Calculated properties

Formula & Symmetry & System & Method & Remark & Result & measured \\
\hline
ZnCd4SeTe4 & I-4m2, No. 119 & - & HSE06 & without LO-TO splitting & highest zone-center phonon 183 cm-1 & - \\
AlPSiS & P3m1, No. 156 & - & rev-vdW-DF2 & - & bulk modulus 37 GPa & - \\
In4SiGe3O14 & P1 & - & r2SCAN+D3(BJ) & doubtful: the cell isn't fully relaxed & volume 12.5 Å³/atom & - \\
MoW2S6 & Cm, No. 8 & (001) plane strained biaxially by +2.4%, remaining dimensions unchanged & rVV10 & - & energy relative to the unstrained cell 9.348 meV/atom; mean in-plane stress, positive in tension 3.135 GPa & - \\
fcc Pd & - & (111) biaxial strain, ε = -1.5% & PBEsol & - & calculated band gap 0.00 eV & unstrained Pd (Fm-3m): band gap 0 eV (a metal, no gap) \\
BiRbSTe & R3m, No. 160 & - & r2SCAN+rVV10 & - & formation energy -0.84 eV/atom & - \\
ScInZr2O4 & Cmmm & - & HISS & - & calculated band gap 0.00 eV & - \\
GaCsSbH & P3m1, No. 156 & - & PBEsol & - & lowest optical phonon at the zone centre (negative if imaginary) 63.06 cm⁻¹ & - \\
Ga2Zr & P6/mmm, No. 191 & - & LDA & doubtful & mean Fermi velocity 4.798 10⁵ m/s & - \\
Cd2AgSc & Fm-3m, No. 225 & (111) biaxial strain, ε = +1.6% & HSE06 & - & density of states within about 0.2 eV of the Fermi level 0.416 states/eV per atom; mean Fermi velocity 6.502 10⁵ m/s; energy relative to the unstrained cell 5.137 meV/atom; mean in-plane stress, positive in tension 2.525 GPa & - \\
InCd2PN4 & Pmn2_1, No. 31 & - & r2SCAN & - & volume 13.4 Å³/atom & - \\
CsK3BeBi2 & R3m & - & r2SCAN & doubtful & hole mass (harmonic mean over directions) 1.881 m_e & - \\
K2NiF4-type ZrBa2O4 & - & (001) biaxial strain, ε = -4.5% & evGW@r2SCAN & - & calculated smallest direct gap 5.184 eV & - \\
AgCo4Nb & F-43m, No. 216 & - & PBEsol & - & volume 12.2 Å³/atom & - \\
CuLi3Cl4 & I-42m, No. 121 & - & PBEsol & - & electron effective mass 0.45 m_e & - \\
LiCNS & R3m, No. 160 & - & PET-OMAD-S (machine-learned potential) & - & formation energy -0.34 eV/atom & - \\